Task: estimate the LAK on r²SCAN geometries result for an O atom (bonded to 3 Zn; to 1 Ga and 3 Zn without the defect; 2.12 Å from the defect) at interstitial H (charge -1; as a hydroxyl; nearest metals Ga at 2.4 Å, Zn at 2.4 Å, Zn at 2.8 Å, Zn at 3.0 Å and Zn at 3.1 Å) in amorphous Ga-Zn-O with Ga:Zn = 1:5 (remark: such values missed their lab check; a learned potential made the glass; metals trap two of the electrons, and in HSE06 such forms are almost never as stable as charge +1; includes a lasting rearrangement of the glass; the sign means little, as η is near 1).
Answer: quadrupole coupling C_Q of ¹⁷O -1.93 MHz

Task: estimate the ωB97M-V/SMD//B3LYP-D4 with no outer waters result for [Zr(C10H14N2O8)(H2O)2]²⁺(aq) (dodecahedral, singlet, ligand bound by 2 amine N and 4 carboxyl O, protonated at carboxyl O ×2; ligand, in any protonation state: ethylenediaminetetraacetate).
Answer: intrinsic atomic orbital charge on Zr 1.74 e, intrinsic atomic orbital charge on the ethylenediaminetetraacetate ligand -0.18 e, mean intrinsic atomic orbital charge per water ligand 0.22 e and intrinsic atomic orbital charge on the most positive H 0.455 e

Task: estimate the PBEsol on r²SCAN geometries result for Ge at an Ti site in a-Ru50Ti50 (averaged over sites) (remark: not checked against measurements; a learned potential made the glass; only 1 site gave a value).
Answer: substitution energy (against bulk Ge and bulk Ti) -0.10 eV

Q: What does r²SCAN+rVV10 give for the band of the antisymmetric C-H stretch of CH2 bonded to Al and C (mixed with the antisymmetric C-H stretch of CH3 bonded to C; one mode per cell) at the reacting site after the step O-H* + AlEt3 → O-AlEt2* + C2H6 on hydroxylated m-HfO2(-111) with 2.3 terminal and 2.3 bridging OH groups per nm² (1.3 nm² surface cell) (remark: such values missed their lab check in r2SCAN+rVV10; the product may have lower forms)?
A: The harmonic wavenumber is 3011 cm-1, the anharmonic wavenumber (Morse estimate) is 2878 cm-1 and the harmonic wavenumber with D in place of H is 2226 cm-1.

Task: estimate the r²SCAN+rVV10 result for the etch step HF(g) → F (on 1 La) + H (on 1 OH), with the surface's La-O parted (HF splitting its H-F bond, starting over La and O) on hydroxylated hexagonal La2O3(0001), with 10.0 OH per nm² (cell area 1.20 nm²) (remark: not checked against measurements; no saddle was found; the barrier from the intact adsorbed state is unknown; the surface has many forms, and lower ones may exist; the surface is metastable, as it has a lower form).
Answer: activation barrier (from the start of the path) 0.00 eV

Q: What does ωB97M-V//ωB97X-D3(BJ) give for the gas-phase dissociation MoCl2(NCMe)2⁻ (rearranged) → MoCl(NCMe)2⁻ + Cl (NCMe: acetonitrile) (remark: not checked against measurements; the ion may have a lower form)?
A: The dissociation energy at 0 K is 3.46 eV.

Task: estimate the DFT-r2SCAN result for bulk GaSb (F-43m) in which C substitutes for 6.25% of the Sb (N_C = 1.1×10²¹ cm⁻³) (ordered doping with neutral centers, lattice parameters constrained to undoped r2SCAN+rVV10 values, excluding spin-orbit coupling) (remark: not checked against measurements).
Answer: Fermi level below the valence band edge (undoped host with as many holes in jellium) 0.385 eV

Task: estimate the LAK on r²SCAN geometries result for a Ga atom (with a share of the trapped electrons; neighbours O at 1.85, 1.85 and 1.95 Å; nearest metal In at 2.71 Å; 2.54 Å from the defect) at an O vacancy holding one H (charge -1; as H on metal; the missing O was bonded to 1 In and 2 Ga; nearest metals Ga at 1.9 Å, In at 2.0 Å, Ga at 2.5 Å, Zn at 2.7 Å and In at 3.1 Å) in amorphous In-Ga-Zn oxide (In:Ga:Zn = 1:2:1) (remark: such values missed their lab check; a learned potential made the glass; metals trap two of the electrons, and in HSE06 such forms are almost never as stable as charge +1; includes a lasting rearrangement of the glass; the sign means little, as η is near 1).
Answer: quadrupole coupling C_Q of ⁷¹Ga -12.5 MHz and field-gradient asymmetry η 0.99

Q: What does DFT-PBEsol give for an unsupported nanowire of diameter 1.74 nm with its axis along [110], made of cobalt aluminide (CoAl) (Pm-3m, no. 221) (84 atoms per unit cell, composition Al42Co42, T = 300 K, transport along the wire axis) (remark: not checked against measurements)?
A: The ballistic conductance (Fermi level shifted by -0.2 eV) is 10.0 G₀, the ballistic conductance (Fermi level shifted by -0.1 eV) is 9.76 G₀, the ballistic conductance (Fermi level shifted by +0.1 eV) is 9.69 G₀ and the ballistic conductance (Fermi level shifted by +0.2 eV) is 11.6 G₀.

Task: estimate the ωB97X-D3(BJ) result for the transition state of the gas-phase protolysis Pt(MeCp)(CH3)2F + HF → Pt(MeCp)(CH3)F2 + CH4 (reaction path with spin multiplicity 1).
Answer: H-C distance (forming bond) 1.27 Å and H-C Mayer bond order (forming bond) 0.51

Task: estimate the transition-state theory on ωB97M-V//r²SCAN+rVV10 with a CCSD(T) cluster correction result for the reaction O-SbBr2* + H2O → O-SbBr(OH)* + HBr (co-reactant's ligand exchange; following O-H* + SbBr3 → O-SbBr2* + HBr; the grafted Sb is bonded to one O of the surface) on α-cristobalite SiO2(101) with single silanols (one OH per surface Si) at 4.9 per nm² (1.63 nm² supercell) (remark: r2SCAN+rVV10 missed its lab check on barriers; a barrierless path may exist; a lower path may exist; the products lie above the transition state).
Answer: log10 of the rate of crossing the barrier in s⁻¹ (from the gas at 1 Torr, per free site, 100 °C) -3.3, log10 of the rate of crossing the barrier in s⁻¹ (from the gas at 1 Torr, per free site, 200 °C) -2.4, log10 of the rate of crossing the barrier in s⁻¹ (from the gas at 1 Torr, per free site, 300 °C) -1.8, log10 of the rate of crossing the barrier in s⁻¹ (from the gas at 1 Torr, per free site, 400 °C) -1.4, log10 of the rate constant of crossing the barrier in s⁻¹ (from the adsorbed state, 100 °C) 0.0 and log10 of the rate constant of crossing the barrier in s⁻¹ (from the adsorbed state, 200 °C) 2.5

Task: estimate the ωB97X-D3(BJ) result for the transition state of the gas-phase oxidative addition Mo(CH2CHCHCH2)2 + Si2H6 → Mo(CH2CHCHCH2)2(SiH3)2 (triplet path).
Answer: magnitude of the imaginary frequency 740 cm-1, Mo-H distance (additional bond between the two reactants) 2.35 Å, Mo-H Mayer bond order (additional bond between the two reactants) 0.14, total Hirshfeld charge on the first reactant's atoms 0.15 e and net spin population on the first reactant's atoms 1.51